amorphous SiO2 with a surface OH density of 4.1 nm⁻², band of the Si-O stretch of OH bonded to Si (mixed with the bend of OH bonded to Si; motion of the slab's own bonds; the higher in wavenumber of 2 such; one mode per cell) at the reacting site after the step O-H* + O-SiMe2(NMe2)* → (O)2SiMe2* + HNMe2 (earlier: SiMe2(NMe2)2 binds at O-H and loses NMe2 as HNMe2), 1.5 nm² supercell by GGA-PBEsol (remark: not checked against measurements; one small patch, and a learned potential made the glass; the product may have lower forms; rough, from few k-points) → infrared intensity (per cell, summed over both in-plane directions) 79 km/mol